First-principles data

We ran DFT-PBEsol on a substitutional Ni impurity at the Mn site (Ni<sub>Mn</sub>) in tetragonal MnFeAl<sub>4</sub> (P4/mmm, #123) (substitution level 1/4) and found that its N(E) within ~0.4 eV of E<sub>F</sub> is 0.486 states/eV per atom, its spin polarization near the Fermi level is -23.33 %, its net μ<sub>spin</sub> per cell is 2.428 μ_B and its max. atomic spin moment m<sub>s</sub> is 1.061 μ_B.